Calculated properties

HSE06 run on monoclinic GaInO4Zn in No. 10, hafnium at the indium position paired with silicon at the gallium position, ordered arrangement of the alloy atoms finished: net spin moment (charge +2) = 0 μB
HSE06 run on ZrSiO4 in I41/amd, vacancy of Si next to interstitial H (remark: the host may rearrange around v_Si–H_i(+1)) finished: net spin moment (charge +1) = 0 μB